With PBEsol, we obtain for Sn2Ge3SiN8 [Cm] (remark: doubtful) a one-third of the trace of the high-frequency dielectric tensor of 7.311.

Calculations on spinel Y2CdS4 [Fd-3m] (-0.5% biaxial strain in the (001) plane) with r²SCAN+D3(BJ) yield a one-third of the trace of the high-frequency dielectric tensor of 5.528 and a mean long-wavelength refractive index of 2.351.

Calculations on CdBr2 [P63mc] with PBE+D4 yield a one-third of the trace of the high-frequency dielectric tensor of 4.167, a mean long-wavelength refractive index of 2.041 and a birefringence (n_e − n_o) of -0.169. In the lab, CdBr2 (R-3m) shows a refractive index of 1.866 (at 589 nm, least principal value).

Calculations on MgZn3O4 [I-42m] (+0.75% biaxial strain in the (001) plane) with PBE (remark: doubtful) yield a one-third of the trace of the high-frequency dielectric tensor of 4.351 and a mean long-wavelength refractive index of 2.086.

With PBEsol, we obtain for BaClBr [P4/nmm] a one-third of the trace of the high-frequency dielectric tensor of 3.450, a mean long-wavelength refractive index of 1.857 and a birefringence (n_e − n_o) of 0.021.

With PBEsol, we obtain for GeSiO4 [Cmmm] a one-third of the trace of the high-frequency dielectric tensor of 3.994 and a mean long-wavelength refractive index of 1.999.

Calculations on CsGeI3 [R3m] (-0.5% biaxial strain in the (11-20) plane) with PBEsol (remark: doubtful) yield a one-third of the trace of the high-frequency dielectric tensor of 8.191 and a mean long-wavelength refractive index of 2.862.

With PBEsol, we obtain for B3Sb2As [Imm2] (+0.75% biaxial strain in the (001) plane) (remark: doubtful) a one-third of the trace of the high-frequency dielectric tensor of 11.16 and a mean long-wavelength refractive index of 3.340.

Calculations on rock-salt AgCl [Fm-3m] with PBE yield a one-third of the trace of the high-frequency dielectric tensor of 4.985, a mean long-wavelength refractive index of 2.233 and a birefringence (n_e − n_o) of 0.000. Experimentally, AgCl (Fm-3m) has an electronic permittivity of 4 (square of refractive index) and a refractive index of 2.

With PBE, we obtain for BaCd2P2 [P-3m1] (-0.8% biaxial strain in the (0001) plane) (remark: doubtful) a one-third of the trace of the high-frequency dielectric tensor of 12.57 and a mean long-wavelength refractive index of 3.545.

Calculations on AlN [Fm-3m] with PBE yield a one-third of the trace of the high-frequency dielectric tensor of 5.114, a mean long-wavelength refractive index of 2.261 and a birefringence (n_e − n_o) of 0.000. When AlN (P63mc) is measured, the electronic permittivity is 4.6 and the refractive index is 2.2.

Calculations on HfNiSi [F-43m] (-3% biaxial strain in the (001) plane) with PBEsol (remark: doubtful) yield a one-third of the trace of the high-frequency dielectric tensor of 19.85 and a mean long-wavelength refractive index of 4.455.

With PBE, we obtain for Ga2AlAs3 [Imm2] (-0.8% uniaxial strain along [010]) (remark: doubtful) a one-third of the trace of the high-frequency dielectric tensor of 13.17 and a mean long-wavelength refractive index of 3.630.

With PBEsol, we obtain for Zn3SSe2 [P3m1] (+1% uniaxial strain along [1-100]) (remark: doubtful) a one-third of the trace of the high-frequency dielectric tensor of 6.989 and a mean long-wavelength refractive index of 2.644.

With BLYP, we obtain for LaAgO2 [P6_3/mmc] (at 10 GPa) a one-third of the trace of the high-frequency dielectric tensor of 4.717, a mean long-wavelength refractive index of 2.172 and a birefringence (n_e − n_o) of -0.037.

Calculations on Hf3GeO8 [P-4m2] (on the lattice of Hf3ZrO8) with PBEsol (remark: doubtful) yield a one-third of the trace of the high-frequency dielectric tensor of 5.976 and a mean long-wavelength refractive index of 2.445.